1. GeS2 in P42/nmc, Li substituting for Ge, 1 in 8: HSE06+D3(BJ) computed maximum bandgap in the neighbourhood of the Fermi energy 1.655 eV, computed highest occupied to lowest unoccupied eigenvalue gap 0.000 eV; vs experiment: undoped GeS2 (phase not stated): band gap = 3.4 eV
2. Ga$_3$In$_3$As$_2$Sb$_4$ in Pmm2, orthorhombic, Si on the Ga site (site 1 of 3), substitution level 1/6: TPSS (remark: doubtful: it includes the strain energy of another functional's geometry) energy of substitution 1.10 eV
3. Pd$_4$Cr in I4/m, tetragonal, (001)-oriented surface, 7.7 Å thick film: MS1 (remark: not the ground state) magnetization M 0.69 μ_B/atom
4. AuN2Se in #2: PET-OMat-S+D3(BJ) (machine-learned potential) (remark: doubtful: it relaxed to a cell whose proportions differ from the given one's by over 8%) enthalpy of formation -0.04 eV atom⁻¹
5. Ir$_2$BaBP in I4mm, tetragonal: DFT-r2SCAN lattice parameter a 3.941 Å, lattice parameter c 12.06 Å
6. Zn$_3$ZrHfSc in I4/mmm, tetragonal: HSE12s computed E$_{gap}$ 0.00 eV
7. CaPt2Ga2 in P4/nmm, (100) surface, 8.2 Å film: DFT (LDA) density of states within about 0.2 eV of the Fermi energy 0.464 states/eV per atom
8. AgK$_2$Cs$_3$Sb$_2$ in R-3m, rhombohedral, (11-20)-oriented surface, 9.3 Å thick film: DFT-r2SCAN electron affinity 2.05 eV
9. NbMo$_2$TiC$_4$ in C2/m, monoclinic, (010)-oriented surface, 6.1 Å thick film: r²SCAN+SOC work function φ 4.05 eV
10. ordered Sn$_{0.5}$Ge$_{0.25}$Si$_{0.25}$O$_2$ in Imm2, orthorhombic, (100)-oriented surface, 9.7 Å thick film: HSEsol valence band maximum below the vacuum level 8.45 eV
11. Rb3AuSn4 in Pmmn, (100) surface, 14.1 Å film: DFT-HSE06 average nearest-neighbor distance ⟨d$_{NN}$⟩ 3.070 Å, film thickness measured between the outermost atomic centers 13.63 Å, minimum interatomic distance 2.794 Å
12. La2NSeF in C2/m, (110) surface, 11.4 Å film: DFT-HSE06 average nearest-neighbor distance ⟨d$_{NN}$⟩ 2.454 Å, film thickness measured between the outermost atomic centers 10.62 Å, minimum interatomic distance 2.134 Å
13. Ti5Sn3 in P63/mcm, Bi substituting for Sn, 1 in 12: DFT-r2SCAN energy of substitution 0.61 eV
14. NiRhMg$_4$ in I422, tetragonal, neutral Mg vacancy defect, supercell size: 24 atoms: DFT-r2SCAN density of states within about 0.4 eV of the Fermi energy 0.465 states/eV per atom
15. MoCu$_2$Cl$_6$ in R3, rhombohedral: r²SCAN+D3(BJ) enthalpy of formation -0.93 eV atom⁻¹
16. InRh$_2$Ta$_2$ in I4/mmm, tetragonal, (101)-oriented surface, 9.3 Å thick film: DFT (LDA) density of states within about 0.2 eV of the Fermi energy 0.893 states/eV per atom
17. Bi$_2$CoLa$_4$ in Cmmm, orthorhombic: DFT-r2SCAN compression modulus 45 GPa
18. PbSe$_2$ in Pa-3, cubic, (110)-oriented surface, 10.1 Å thick film: HSE12 (remark: doubtful: it includes the strain energy of another functional's geometry) E$_{surf}$ 0.30 J m⁻²
19. Zn$_9$Ru$_2$La$_3$ in C2/m, monoclinic, Y on the La site (17-fold site), substitution level 1/6: DFT-r2SCAN density of states within about 0.4 eV of the Fermi energy 0.598 states/eV per atom
20. SnInAg$_5$ in C2/c, monoclinic, Hg on the In site, substitution level 1/4: HSEsol density of states within about 0.4 eV of the Fermi energy 0.217 states/eV per atom
21. Ni$_2$PtCo$_2$ in C2/m, monoclinic: DFT-PBEsol density of states within about 0.2 eV of the Fermi energy 1.153 states/eV per atom, electron spin polarization in an energy window around E$_F$ -69.75 %, shear modulus (VRH average) 106.5 GPa, isotropic Young's modulus in the Voigt–Reuss–Hill (VRH) scheme 278.5 GPa, max. atomic spin moment m$_s$ 1.764 μ_B, Poisson's ratio (Voigt–Reuss–Hill average) 0.307
22. VScO$_3$ in R-3, rhombohedral: CHGNet 0.3.0 (machine-learned potential) (remark: without LO-TO splitting) highest phonon wavenumber at q = 0 (without LO–TO splitting) 542 1/cm
23. Pd$_2$Pt$_3$ in I4/mmm, tetragonal, (110)-oriented surface, 3.9 Å thick film: r²SCAN+SOC work function φ 5.50 eV
24. ordered W$_{0.5}$Mo$_{0.5}$S$_2$ in Cmm2, orthorhombic, ultrathin sheet, 1-layer: HSEsol electron affinity 4.09 eV
25. Ge$_2$C in P2$_1$, monoclinic, neutral Ge vacancy defect (next to 2 C), supercell size: 24 atoms: DFT-r2SCAN density of states within about 0.4 eV of the Fermi energy 0.188 states/eV per atom
26. LaYPd2In4 in Amm2, (010) surface, 11.4 Å film: WC (remark: doubtful) density of states within about 0.2 eV of the Fermi energy 0.574 states/eV per atom
27. AsSCl in P3m1: MACE-MPA-0+D3(BJ) (machine-learned potential) (remark: doubtful: it relaxed to a cell whose proportions differ from the given one's by over 8%) average volume per atom 24.6 A^3/atom
28. ScCoBN in P4/nmm, (100) surface, 6.6 Å film: DFT (LDA) density of states within about 0.2 eV of the Fermi energy 0.591 states/eV per atom
29. graţianite (Bi$_2$MnS$_4$), neutral S-on-Mn antisite (site 1 of 2), supercell size: 28 atoms: DFT (LDA) (remark: not the ground state) total spin magnetic moment of the cell 13 μ_B, max. atomic spin moment m$_s$ 4.312 μ_B
30. Fe$_4$NbTi in F-43m, cubic, neutral Fe-on-Nb antisite, pure-element reservoirs, 24-atom supercell: SevenNet-0 (machine-learned potential) energy of formation 0.57 eV
31. AgH4WNS4 in I-4: rev-vdW-DF2 energy at which optical absorption first reaches 10 per micrometre 1.927 eV, optical reflectance for 589 nm light 33.86 %, index of refraction at 589 nm 3.383, optical extinction coefficient at a wavelength of 589 nm 1.117, index of refraction at 193 nm 1.745, optical extinction coefficient at a wavelength of 193 nm 1.387
32. Pd$_2$Pt$_7$ in P-31m, trigonal, (0001)-oriented surface, 20.3 Å thick film: WC (remark: doubtful: it includes the strain energy of another functional's geometry) E$_{surf}$ 1.74 J m⁻²